First-principles data

LiSrZnF6 in No. 149, (11-20) face, 7.7 Å film
functional: HSE06 hybrid DFT
calculated bandgap energy: 0.00 eV

Nb2PdSi2 in P4/mbm, (100) surface, 9.6 Å film
functional: r2SCAN+SOC
calculated bandgap energy: 0.00 eV

MoGaO4 in I41md, (110) surface, 4.6 Å film
functional: HSE03
calculated bandgap energy: 0.97 eV

Mg2YAs2, film, in (11-20) orientation,, about 11 Å thick (on the ordered crystal's own axes), with In for the outermost Mg
functional: HSE06 hybrid DFT
calculated bandgap energy: 0.00 eV

CsRbNa4P2 in No. 25
functional: M06-SX
calculated bandgap energy: 0.61 eV

InP (indium(III) phosphide) in No. 136, (100) face, 17.9 Å film
functional: r2SCAN meta-GGA
calculated bandgap energy: 1.40 eV
experimental value: bulk InP (cubic (-43m), F-43m): band gap 1.35 eV

YZnRhGe2 in No. 119, (100) face, 4.0 Å film
functional: HSE06 hybrid DFT
calculated bandgap energy: 0.00 eV

Co2Si3, film, in (0001) orientation,, about 9 Å thick
functional: HSE06 hybrid DFT
calculated bandgap energy: 0.00 eV

CaNbB4, (11-20) film, about 8 Å thick
functional: optB88-vdW
calculated bandgap energy: 0.00 eV

ScRh3 in Pm-3m, (311) surface, 7.0 Å film
functional: HISS
calculated bandgap energy: 0.00 eV

BaCrO4 (barium chromate(VI)) in No. 141, (110) face, 11.1 Å film
functional: HSE12
calculated bandgap energy: 4.40 eV
experimental value: bulk BaCrO4 (Pnma): band gap 2.63 eV

Pt5Cu7 in C2/m, (010) surface, 8.1 Å film
functional: r2SCAN meta-GGA
calculated bandgap energy: 0.00 eV